PET-MAD-S 1.6 (machine-learned potential) run on Se (selenium) in C2/m, monoclinic (remark: doubtful: it includes the strain energy of another functional's geometry) finished: total-energy difference E − E_P3121 = 197.8 meV/atom
PET-OMat-S (machine-learned potential) run on beta-iron phosphate (remark: not the ground state) finished: total-energy difference E − E_P3121 = 12.24 meV/atom
rigid-ion Morse (force field) run on TiO2 (titanium dioxide) in P6222, hexagonal finished: total-energy difference E − E_P3121 = -0.01 meV/atom
rev-vdW-DF2 run on fluorite silica finished: total-energy difference E − E_P3121 = 1117 meV/atom
SevenNet-l3i5 (machine-learned potential) run on α-cristobalite aluminum phosphate finished: total-energy difference E − E_P3121 = -6.45 meV/atom
PBEsol run on Te (tellurium) in Cmmm, orthorhombic (remark: doubtful: it includes the strain energy of another functional's geometry) finished: total-energy difference E − E_P3121 = 22.81 meV/atom
r2SCAN run on AlNO4 in P21 (remark: doubtful: it includes the strain energy of another functional's geometry) finished: total-energy difference E − E_P3121 = 8.70 meV/atom
r2SCAN run on β-quartz beryllium fluoride (remark: doubtful: it includes the strain energy of another functional's geometry) finished: total-energy difference E − E_P3121 = 7.05 meV/atom